r2SCAN+rVV10 run on Cs₂CuScBr₆ in #225 finished: crystal density = 4.70 g cm⁻³, decomposition energy ΔEd (compound minus competing phases) = 32 meV atom⁻¹, cohesion energy = 3.58 eV/atom
GGA-PBE run on cubic K₂SiF₆ finished: heat of formation = -3.14 eV/atom; vs observed: formation enthalpy = -2956 kJ/mol (298 K)
GGA-PBE run on Cs₂O in #129 finished: computed bandgap = 1.19 eV; vs observed: Cs2O (R-3m): band gap = 2.0 eV (approximate)
r²SCAN run on MnCrF₅ in #15 finished: crystal density = 3.74 g cm⁻³, decomposition energy ΔEd (compound minus competing phases) = 13 meV atom⁻¹, cohesion energy = 4.59 eV/atom; vs observed: MnCrF5 (orthorhombic): density = 3.73 g/cm³ (X-ray density)
r2SCAN+U run on Cr₃V₅O₁₆ in #1 finished: crystal density = 4.62 g cm⁻³, decomposition energy ΔEd (compound minus competing phases) = 29 meV atom⁻¹
GGA-PBE run on TaV₂B₄ in #71 finished: B0 = 285 GPa
GGA-PBE run on Li₂CeSi₂ in #139 finished: heat of formation = -0.46 eV/atom
r²SCAN run on Fe6Ge5 in C2/m finished: crystal density = 8.00 g cm⁻³, decomposition energy ΔEd (compound minus competing phases) = 103 meV atom⁻¹, cohesion energy = 4.26 eV/atom, DOS at the Fermi level = 0.42 per eV per atom